Calculations on RbKAgAs (P21/m) with r2SCAN yield an atomic volume of 31.4 Å^3/atom. Calculations on the (101) surface of Rb2TeCl2Br4 (I4/m) (6.1 Å film) with HSEsol+SOC (remark: doubtful: it includes the strain energy of another functional's geometry) yield a specific surface energy of 0.05 J/m². With HSE06, we obtain for a (110) film of Zr8Sn (about 14 Å thick ({100} on the underlying cubic axes), with Ti for the outermost Zr) (remark: doubtful) a work function of 3.54 eV. Calculations on Zr substituting for Nb in Hf2NbC3 (P-3m1) (1 in 4) with r²SCAN+rVV10+SOC yield a substitution energy of -0.72 eV. Calculations on a neutral Ge vacancy (next to 1 Si and 3 Sn) in SnGe4Si9 (R3m, no. 160) (42-atom simulation cell) with GFN1-xTB (tight binding) yield an average DOS within approximately ±0.4 eV of the Fermi level of 0.199 states/eV per atom. Calculations on a neutral N vacancy (site 2 of 5) in Sc7InN8 (Pmmm) (32-atom cell, from the pure elements) with MACE-MPA-0 (machine-learned potential) yield an E_form of 3.54 eV. Calculations on Rh4InSe8 (F-43m, no. 216) with OFR2 (remark: doubtful: it includes the strain energy of another functional's geometry) yield a formation energy per atom of -0.48 eV atom⁻¹. Calculations on Y2FePt3Si4 (C222, no. 21) with r²SCAN+SOC yield an average DOS within approximately ±0.4 eV of the Fermi level of 0.382 states/eV per atom. With PBEsol, we obtain for a Ge substitutional on Ga in Mo2Ga2C (P6_3/mmc, no. 194) (1 in every 16 substituted) a substitution energy of -0.04 eV. Calculations on the (110) face of BeGeSb2 (I-42d, no. 122) (film 6.2 angstroms in thickness) with PBEsol yield a specific surface energy of 0.80 J/m². With MS-B86bl, we obtain for the (001) face of Ti2ZnN (Cmcm, no. 63) (film 6.2 angstroms in thickness) a work function of 3.66 eV. With r²SCAN+SOC, we obtain for the (110) face of TaCu2Zn3 (P4/mmm, no. 123) (film 4.0 angstroms in thickness) (remark: doubtful: it includes the strain energy of another functional's geometry) a specific surface energy of 1.63 J/m². Calculations on an Al substitutional on Si in MgInSiN3 (Cc, no. 9) (1 in every 8 substituted) with PET-OMat-S (machine-learned potential) (remark: doubtful: the cell isn't fully relaxed) yield a substitution energy of 1.02 eV. With r²SCAN+D3(BJ), we obtain for a P substitutional on N (next to 4 Hf and 2 Zr) in Hf2Zr2NbN5 (I4mm, no. 107) (1 in every 25 substituted) an average DOS within approximately ±0.4 eV of the Fermi level of 0.302 states/eV per atom. Calculations on a neutral In vacancy (next to 3 P and 1 Sb) in In2Ga4P3Sb3 (P3m1, no. 156) (48-atom supercell, elemental reference states) with PBEsol yield an E_form of 2.75 eV. With r2SCAN, we obtain for K2Cu3Ge5O14 (P-1, no. 2) a highest spin moment of any atom of 0.690 μB. Calculations on the (100) surface of YRhNiB2C (I-4m2) (3.6 Å film) with PBEsol yield an average DOS within approximately ±0.2 eV of the Fermi level of 0.480 states/eV per atom. Calculations on Au3TaSe4 (P-43m) with PBEsol yield a formation energy per atom of -0.29 eV atom⁻¹. With PBEsol, we obtain for a neutral La vacancy (site 2 of 5) in La14YAl (P4/mmm, no. 123) (32-atom supercell, elemental reference states) an E_form of 1.57 eV. Calculations on a neutral Se self-interstitial in Cd4HgZnSe6 (P3m1, no. 156) (48-atom supercell, elemental reference states) with r²SCAN+D4+SOC (remark: doubtful: it includes the strain energy of another functional's geometry) yield an E_form of 1.35 eV. Calculations on Hf2ZrCo4Si4 (Immm, no. 71) with r2SCAN yield an atomic volume of 13.7 Å^3/atom. Calculations on the (100) face of Pt2NiZn (I4/mmm, no. 139) (film 9.7 angstroms in thickness) with LDA yield a calculated band gap of 0.00 eV. With vdW-DF, we obtain for the (100) face of YNiZn3 (P2_1/m, no. 11) (film 12.1 angstroms in thickness) an average DOS within approximately ±0.2 eV of the Fermi level of 0.624 states/eV per atom. Calculations on a neutral Sn interstitial in Ba2Mg4Sn3Ge (P-4m2) (30-atom cell) with r2SCAN yield a maximum atomic displacement in the host lattice of 1.570 Å. Calculations on the (010) face of Cu2SiTe3 (Fdd2, no. 43) (film 6.2 angstroms in thickness) with PET-OMat-S+D3(BJ) (machine-learned potential) yield a specific surface energy of 0.51 J/m². Calculations on the (001) face of ThCl4 (I4_1/a, no. 88) (film 12.8 angstroms in thickness) with HISS+SOC yield a VBM depth below vacuum of 9.88 eV. With r2SCAN, we obtain for Ti2Cu3 (I4/mmm, no. 139) an average DOS within approximately ±0.4 eV of the Fermi level of 0.633 states/eV per atom, a DOS spin polarization near EF of 0.99 % and a highest spin moment of any atom of 0.513 μB. Calculations on a (101) film of CaY4Pt5 (film thickness ~10 Å, {510}-oriented with respect to the parent cubic axes) with HSE06 yield a calculated band gap of 0.00 eV. With PET-OMAD-S (machine-learned potential), we obtain for Zr4RuRh3 (Amm2) a ΘD (elastic) of 312.9 K. With PBEsol, we obtain for RuRh2NiAl4 (Amm2) an average DOS within approximately ±0.4 eV of the Fermi level of 0.321 states/eV per atom. Calculations on the (001) face of VOF (P4_12_12, no. 92) (film 6.1 angstroms in thickness) with HSE06 yield a highest spin moment of any atom of 1.632 μB. With r2SCAN, we obtain for Pd2Ag5 (P-1, no. 2) an average DOS within approximately ±0.4 eV of the Fermi level of 0.265 states/eV per atom.